DFT results

[PBEsol] rubidium potassium cadmium oxide (RbKCdO2) (No. 107), (110)-oriented surface, d_slab = 5.6 Å: surface energy = 0.16 J/m²
[WC] K2NiF4-type Ba2ZrO4, (100)-oriented surface, d_slab = 8.3 Å (remark: doubtful: it includes the strain energy of another functional's geometry): surface energy = 0.96 J/m²
[r2SCAN] lanthanum aluminum silicide (La3Al3Si) (No. 44), (010)-oriented surface, d_slab = 4.4 Å: surface energy = 1.13 J/m²
[r2SCAN+D3(BJ)] InAl3P2As2 (No. 8), (010)-oriented surface, d_slab = 8.0 Å: surface energy = 0.99 J/m²
[PBEsol] BaCa3Ge2 (Pmc21), (110) surface, 8.6 Å film: surface energy = 0.70 J/m²
[PBEsol] PdPtAs4 (P21/c), (001) surface, 12.0 Å film: surface energy = 1.12 J/m²
[rev-vdW-DF2] zinc antimonide (ZnSb2) (No. 14), (100)-oriented surface, d_slab = 9.8 Å (remark: doubtful: it includes the strain energy of another functional's geometry): surface energy = 0.35 J/m²
[HISS] scandium aluminum silicide (ScAl2Si) (No. 119), (100)-oriented surface, d_slab = 5.8 Å (remark: doubtful: it includes the strain energy of another functional's geometry): surface energy = 1.33 J/m²
[PET-OMat-S (machine-learned potential)] Ti4FeRh intermetallic (No. 123), (110)-oriented surface, d_slab = 8.5 Å: surface energy = 1.84 J/m²
[rev-vdW-DF2] Ir4CuAl5 intermetallic (No. 123), (110)-oriented surface, d_slab = 6.3 Å (remark: doubtful: it includes the strain energy of another functional's geometry): surface energy = 1.99 J/m²
[MS0] RhSn4 intermetallic (No. 125), (100)-oriented surface, d_slab = 12.6 Å (remark: doubtful: it includes the strain energy of another functional's geometry): surface energy = 1.05 J/m²
[MACE-MPA-0 (machine-learned potential)] SrLa2 intermetallic (No. 139), (110)-oriented surface, d_slab = 5.3 Å: surface energy = 0.51 J/m²
[r2SCAN+SOC] vanadium tantalum niobium carbide (VTa2NbC4) (No. 166), (11-20)-oriented surface, d_slab = 6.2 Å (remark: doubtful: it includes the strain energy of another functional's geometry): surface energy = 3.33 J/m²
[r2SCAN] WMo intermetallic (No. 129), (100)-oriented surface, d_slab = 8.9 Å: surface energy = 3.29 J/m²
[r2SCAN] Ba2Pt2In (C2/c), (010) surface, 9.3 Å film: surface energy = 0.82 J/m²
[LDA] Cu2HgGeSe2Te2 (No. 42), (110)-oriented surface, d_slab = 14.9 Å (remark: doubtful: it includes the strain energy of another functional's geometry): surface energy = 0.76 J/m²